DFT results

compound	space group	theory	result	measured
RaMn2N2	I4/mmm, tetragonal	r²SCAN	total magnetic moment per atom 0.00 Bohr magnetons per atom	-
Co2PtO5	C2/c	r²SCAN	formation enthalpy -0.97 eV atom⁻¹	-
Na2S2O7	C2, monoclinic	GGA-PBE	total magnetic moment per atom 0.00 Bohr magnetons per atom	-
NiZnGe	P4/mbm, tetragonal	r²SCAN	formation enthalpy -0.18 eV atom⁻¹	-
ilmenite-type ZnGeO3	R-3, rhombohedral	r²SCAN	computed band gap Eg 3.19 eV	-
CoMnMoO6	P-421m, tetragonal	r²SCAN+rVV10	site magnetic moment (max.) 2.43 Bohr magnetons; magnetic polarization J 0.00 T; unsigned degree of spin polarisation at EF 0.0 %; ferromagnetic stabilization energy relative to the lowest competing magnetic order -9 meV per magnetic atom	-
Ag2WO4	Fddd, orthorhombic	r²SCAN+rVV10	formation enthalpy -1.38 eV atom⁻¹	Ag2WO4 (phase not stated): formation enthalpy -221.2 kcal/mol, or -1.37 eV/atom (298 K)
MgZrF6	P42/m, tetragonal	r²SCAN+rVV10	total magnetic moment per atom 0.00 Bohr magnetons per atom	-
Ac2Ti3O9	Cmmm, orthorhombic	r²SCAN	volume 12.9 A^3/atom	-
BaZr(BO3)2	R-3, rhombohedral	r²SCAN	G 40.9 GPa; Young's modulus of elasticity 108 GPa	-
MoNi9	P-1, triclinic	GGA-PBE	density 9.19 g/cm^3; formation energy ΔEcp relative to the most competing phases 33 meV atom⁻¹; cohesive energy (E_coh) 4.92 eV atom⁻¹; density of states at the Fermi level 1.24 per eV per atom	-
MgGa2Se4	I-4, tetragonal	r²SCAN	total magnetic moment per atom 0.00 Bohr magnetons per atom	-